Simulation summary

r2SCAN with HSE06 band edges run on hexagonal magnesium cyanamide (P63/mmc, No. 194), Li-on-Mg substitution (Li_Mg) (remark: further charges may be stable) finished: number of unpaired spins in charge state 0 = 1, number of unpaired spins in charge state -1 = 0.00
r2SCAN+rVV10 with HSE06 band edges run on LaSb3Te6 (P21/m), Sb vacancy, site 2e at 0.61 0.25 0.14, in the growth that favours it most (remark: further charges may be stable) finished: defect formation energy at the valence band maximum (q = +1) = 1.17 eV, defect formation energy at the valence band maximum (q = -1) = 1.25 eV, defect formation energy at the valence band maximum (q = -3) = 1.83 eV
r²SCAN run on monoclinic GdTa3O9(10-1) slab (P21/m, No. 11), terminated by Gd over 2 O, from the bulk band edges finished: conduction band minimum below the vacuum level = 2.48 eV
r²SCAN run on trigonal CsK2Sc(PO4)2(0001) slab (P-3m1, No. 164), terminated by half a plane of Cs over O finished: Δz of surface Cs (positive away from the slab center) = -0.04 angstrom